## orthorhombic CaS2Se2Zn3 (Amm2)
r2SCAN+rVV10 results
average electron effective mass: 0.19 m_e

## rhombohedral Cs2K2Sb2Zn (R-3m)
SOGGA results
average electron effective mass: 0.25 m_e